Calculated properties

According to HSE06, TiRuAl₂ (F-43m) has a calculated lowest direct bandgap of 0.86 eV and a calculated band gap with SOC of 0.85 eV.